Calculated properties

- α-Ga2O3 (R-3c) with Ta at 6.25% of the Ga positions and a dopant density of 2.6 × 10²¹ /cm³, periodically repeated neutral dopants, lattice constants fixed at the undoped r2SCAN values, no SOC: HSE06 on r2SCAN geometries (remark: not checked against measurements; dopant states pin the Fermi level, so the carrier count is an estimate) mean energy of the second-lowest majority-spin Ta d level in the conduction band (above the valence band edge) 7.07 eV, bottom of the second-lowest majority-spin Ta d level in the conduction band (above the valence band edge) 6.97 eV, top of the second-lowest majority-spin Ta d level in the conduction band (above the valence band edge) 7.13 eV, filling of the second-lowest majority-spin Ta d level in the conduction band 0.0 %, share on Ta of the second-lowest majority-spin Ta d level in the conduction band 74 %